Compound	Space group	Case	Functional	Remark	Result
substrate-free ZrO<sub>2</sub> film 6 cation layers thick, cut parallel to the (101) plane of the tetragonal P42/nmc crystal	-	indexed on a 3.6 × 3.6 × 5.2 Å cell, bare, doped with 1 Ti for Zr per 45 Å² cell, dopants in the second cation layer	one-shot HSE06 on r²SCAN+rVV10 orbitals and geometries	not checked against measurements	dopant solution energy (rutile TiO<sub>2</sub> consumed, monoclinic ZrO<sub>2</sub> formed) 0.148 eV per Ti
gallium nitride (GaN)	-	Mn incorporated on the Ga sublattice next to H at an interstitial site, charge 0, C3v symmetry, local vibrational mode: the 3rd highest of 3, mostly of atoms other than the defect's H, in a phonon gap	r2SCAN	its lab check passed, but had no case like this	harmonic frequency shift on replacing the defect's hydrogen with deuterium -10.0 1/cm; harmonic isotopic frequency ratio ω_H/ω<sub>D</sub> (D substituted for the H atom of the defect) 1.021; Δω<sub>harm</sub> (¹⁴N → ¹⁵N at an N site 1.02 Å from the defect H) -11.8 1/cm
hydroxylated (101) face of α-cristobalite SiO<sub>2</sub> with 4.9 OH nm⁻² present as single silanols	-	band of the O-H stretch of weakly hydrogen-bonded OH bonded to Si (one mode per cell) at the reacting site after the step O-H* + SiMe2(NMe2)2 → O-SiMe(NMe2)2* + CH4, 1.6 nm² supercell	r²SCAN+rVV10	such values missed their lab check in r2SCAN+rVV10; the product may have lower forms	harmonic frequency ω 3733 1/cm; harmonic band position after H → D exchange 2719 1/cm
amorphous Ga-Zn oxide (Ga:Zn = 2:1)	-	Zn atom (bonded to 4 O; 3.25 Å from the defect) at interstitial H (charge +1; as a hydroxyl; nearest metals Ga at 2.4 Å, Ga at 2.5 Å, Zn at 2.8 Å, Zn at 2.9 Å and Zn at 3.3 Å)	r2SCAN	such values missed their lab check; a learned potential made the glass; includes a lasting rearrangement of the glass	⁶⁷Zn NQCC (C_Q) -9.9 MHz; η (EFG) 0.81
ZnInGaO4	R3m	Ta on Ga's site, ordered model, charge +2, no free-carrier scattering, averaged over directions	r²SCAN + T-matrix and Boltzmann transport	this method missed its lab check on dopants that give free carriers; the defect's scattering is probably a little low; the real, disordered material conducts heat much less well	κ<sub>ph</sub> (T = 300 K, n<sub>def</sub> = 1 × 10¹⁷ cm⁻³) 24.8 W/(m K); κ<sub>ph</sub> (T = 300 K, n<sub>def</sub> = 1 × 10¹⁸ cm⁻³) 24.7 W/(m K); lattice thermal conductivity κ<sub>l</sub> (300 K, 1e19 defects/cm³) 24.1 W/(m K); κ<sub>latt</sub>(300 K) at a defect concentration of 1×10²⁰ cm⁻³ 19.9 W/(m K); lattice thermal conductivity κ<sub>L</sub> (300 K, 1e21 defects/cm³) 11.0 W/(m K)
amorphous WO3 with 4.1 OH per nm² (a model of tungsten's native oxide)	-	reaction [C4H9S]* + MoCl5 → Cl* + [C4H9S]MoCl4 at a full inhibitor layer of butanethiol (bound by BuSH + OH* → C4H9S* + H2O; 4.1 per nm²), less one molecule per cell,, 1.46 nm² cell, gas at 10 Pa	transition-state theory on r²SCAN+rVV10	not checked against measurements; from a constrained structure, not a true saddle; one patch of a glass that a learned potential made; with estimated vibrations	Arrhenius activation energy of the surface reaction starting from the adsorbed state at 400 °C 1.45 eV; log10 of the pre-exponential factor for the reaction from the adsorbed state in s⁻¹ at 400 °C 13.2; log10 of the rate constant from the adsorbed state in s⁻¹ at 400 °C 2.4; log10 of the reactive sticking probability at 400 °C -5.6
a-Si<sub>3</sub>N<sub>4</sub> with 4.3 NH<sub>2</sub>/nm² and 4.3 NH/nm²	-	reaction [C2H3O2]* + Mo(C6H6)2 → [C2H3O2]Mo(C6H6)* + C6H6 at a full inhibitor layer of acetic acid (bound by AcOH + NH2* → C2H3O2* + NH3; 4.3 per nm²), 1.16 nm² surface unit cell	rev-vdW-DF2//r²SCAN+rVV10	not checked against measurements; a structure isn't fully relaxed; its edge-sharing tetrahedra may be unusually reactive; one patch of a glass that a learned potential made; the slab has a lower form	reaction energy from the separated reactants to the adsorbed products 0.05 eV; ΔE, separated reactants → separated products 1.38 eV
HfZrO4	Pc	La on Zr's site, polar orthorhombic phase, Hf and Zr in alternate (001) planes, charge +2, spin 3/2, about C1 symmetry, nucleus: Zr with 7 O at 2.01 to 2.26 Å, 2.2 Å from the atom with the most spin	HSE06	a lower, rearranged state exists; the ground state is unsure; the defect's images may have set the spin's place; the isotropic part is numerically unsure by about 3 MHz; the isotropic part lacks core polarization	a<sub>iso</sub>(⁹¹Zr) 6.35 MHz
4H-SiC	P6<sub>3</sub>mc	Sb at an interstitial site, at the global minimum of its migration energy profile	PBEsol	a rival form or path lies close; not checked against measurements	lowest principal value of the elastic dipole tensor for q = +3, E<sub>F</sub> = E<sub>VBM</sub> (positive = expansive) 25.5 eV; elastic dipole P<sub>mid</sub> (intermediate eigenvalue, positive for outward expansion of the crystal), charge +3, E<sub>F</sub> = VBM 30.8 eV; largest principal value of the elastic dipole tensor in charge state +3 with the Fermi level at the VBM (positive for lattice expansion) 31.7 eV
cleavage of the Si–Br bond in the SiH(SiH<sub>3</sub>)<sub>2</sub>–Br cluster model of halogen-etched silicon by OH⁻ in aqueous solution	-	direct reaction in 1 M etchant without forming an adduct, 3 extra explicit solvent waters	ωB97M-V/C-PCM//B3LYP-D4	this method missed its lab check; the change with temperature is unreliable; rough, as its top isn't a saddle	log10(k<sub>Eyring</sub>/s⁻¹) per bond at 80 °C with 1 mol/L etchant 5.9
aqueous reaction Si(OH)2(OSiH3)(C(CH3)3) + HF → SiF(OH)2(C(CH3)3) + SiH3(OH)	-	1 M undissociated species in pure water, implicit solvent only	ωB97M-V/SMD//B3LYP-D4	checked against only a few measurements; the continuum hydrates HF too weakly	G(products) − G(reactants) at 25 °C -33.7 kJ mol⁻¹; electronic reaction energy ΔE -25.7 kJ mol⁻¹
*Ti(NH)Br<sub>2</sub> → *Ti(NH)Br + *Br on the N/Ti-terminated TiN(100) facet	-	-	harmonic transition-state theory on optB88-vdW//rev-vdW-DF2	the same calculation in rev-vdW-DF2 missed its lab check on barriers	log10 of the rate constant of the forward reaction in s⁻¹ at 200 °C 2.0; log10 of the rate constant of the forward reaction in s⁻¹ at 300 °C 3.9; log10 of the rate constant of the forward reaction in s⁻¹ at 400 °C 5.2; lg(k<sub>rev</sub>/s⁻¹) at 300 °C, site-normalised, unit coverages 10.8
substitutional W at a top-layer Si site of the Si-terminated NiSi<sub>2</sub>(111) surface	-	off-site relaxation of W	r²SCAN+rVV10 on rescaled rev-vdW-DF2 geometries	the same calculation in rev-vdW-DF2 missed its lab check on pure metals	ΔE<sub>sub</sub> (W from W(s), Si to Si(s)) 1.40 eV; energy of the impurity at this site relative to the same kind of site 4.6 Å deep (negative means more stable here) -0.43 eV
niobium silicide (NbSi<sub>2</sub>)	P6<sub>2</sub>22	oxygen atoms inserted at random interstitial positions, c = 5.8/100 per lattice site	PBEsol	-	typical O–O nearest-neighbor distance 3.48 angstrom; typical shortest O–Nb distance for each O atom 2.30 angstrom; typical shortest O–Si distance for each O atom 1.69 angstrom; typical Nb–Nb nearest-neighbor distance 3.24 angstrom; typical shortest Nb–Si distance for each Nb atom 2.61 angstrom; typical Si–Si nearest-neighbor distance 2.55 angstrom
nitrogen-deficient layered hexagonal Al<sub>0.67</sub>Sc<sub>0.33</sub>N (no buckling allowed) with Be at a cation fraction of 12.5% compensated by vacancies at 4.17% of the nitrogen positions	-	relaxed lattice parameters and positions (zero stress), one Al<sub>26</sub>Sc<sub>16</sub>Be<sub>6</sub>N<sub>46</sub> SQS, no configurational averaging	HSE06 on r²SCAN+rVV10 geometries	not checked against measurements	ΔE<sub>v</sub> relative to wurtzite (anion alignment) 0.88 eV; conduction band minimum relative to that of the wurtzite phase, anion-aligned -0.01 eV
single Bi atom on freestanding monolayer h-BN with a tetravacancy (one N and its three nearest neighbours missing)	-	-	r²SCAN+rVV10	not checked against measurements; leaving the opening costs more	E<sub>b</sub> for penetration through the sheet, from the landing site 0.16 eV
the reaction SiN* → N* + Si* on Al/Sc-terminated Al3Sc(111)	-	-	optB88-vdW//rev-vdW-DF2	the same calculation in rev-vdW-DF2 missed its lab check	forward barrier E<sub>a</sub>,fwd, referenced to the adsorbed reactant 0.83 eV
single gas-phase pair of neutral Sc and Zn atoms	-	zero of energy at infinitely separated atoms, lowest electronic state obtained	scalar-relativistic MP2	not checked against measurements	interaction energy at a separation of 0.5 Å 1135.0 eV; interaction energy at a separation of 0.6 Å 597.1 eV; interaction energy at a separation of 0.7 Å 341.1 eV; interaction energy at a separation of 0.8 Å 209.1 eV; interaction energy at a separation of 0.9 Å 133.8 eV; interaction energy at a separation of 1 Å 86.84 eV
gaseous GaMe3(OMe2)	-	name: (dimethyl ether)trimethylgallium	ωB97M-V//ωB97X-D3(BJ)	not checked against measurements; the ion is at best metastable; a dipole-bound anion wouldn't show in this basis	AEA to a weakly bound anionic complex of fragments -0.55 eV
amorphous In-Zn-O with In:Zn = 1:2	-	Zn atom (bonded to 4 O at 1.91 to 2.14 Å), no defects, quench #2	r²SCAN with semicore states	such values missed their lab check; a learned potential made the glass	⁶⁷Zn NQCC (C_Q) 26.8 MHz
gaseous IrBr4	-	name: iridium tetrabromide	PBE0-D3(BJ)//ωB97X-D3(BJ)	not checked against measurements; a ground state's spin is unsure	vertical ionization energy 8.91 eV; adiabatic IP 8.65 eV; EA_vert 3.25 eV; electron affinity (adiabatic) 4.25 eV
single S atom adsorbed on graphene	-	-	rev-vdW-DF2	the same calculation in r2SCAN+rVV10 missed its lab check on barriers	activation energy for adatom hopping along the easiest direction 0.270 eV
Au_4 cluster on the clean MgO(100) surface	-	most stable flat-lying geometry	r²SCAN+rVV10	the flat form isn't level	smallest Au-Au separation within the cluster 2.54 angstrom; minimum distance to surface O atoms 2.30 angstrom; Q<sub>Bader</sub> of the cluster -0.55 e; Hirshfeld-partitioned net spin moment on the supported cluster 0.0 μB; adhesion energy relative to the free cluster frozen in its supported geometry (positive = bound) 2.73 eV
single gas-phase pair of neutral C and Pt atoms	-	zero of energy at infinitely separated atoms, lowest electronic state obtained	scalar-relativistic LDA	not checked against measurements	interaction energy at a separation of 0.5 Å 719.1 eV; interaction energy at a separation of 0.6 Å 400.2 eV; interaction energy at a separation of 0.7 Å 223.4 eV